* C6H15N3OP2 (space group P-3): r2SCAN+rVV10 oxygen electric field gradient (V_zz) 7.88 ×10²¹ V/m², oxygen electric field gradient (EFG) asymmetry parameter 0.00, magnitude of C_Q(O) 4.88 MHz, max. NQR freq. (O) 1.46 MHz, nitrogen electric field gradient (V_zz) -11.3 ×10²¹ V/m², nitrogen electric field gradient (EFG) asymmetry parameter 0.33
* C7H7N5O2S (space group P-1): r2SCAN+rVV10 C 2p PDOS per atom integrated over occupied states 2.8, band center ε_2p − E_VBM of occupied C states -4.26 eV, H 1s PDOS per atom integrated over occupied states 0.6, band center ε_1s − E_VBM of occupied H states -5.67 eV, O 2p PDOS per atom integrated over occupied states 4.8, band center ε_2p − E_VBM of occupied O states -2.95 eV
* Cs3Li2UCl9 (cesium lithium uranium chloride) (space group P-3m1): HSE06 calculated band gap 3.2 eV
* Ag3Sn4 (space group C2/m): r²SCAN Re ε_r at 633 nm wavelength -23, ε″(633 nm) 20